Simulation summary

Within HSE06, monoclinic Ca2BiScO6 (P2_1/c) is found to have a calculated lowest direct bandgap of 3.93 eV.

The (010) face of monoclinic AgCdGaTe3 (Cm) was studied in r2SCAN+rVV10, where its E_surf equals 0.35 J/m².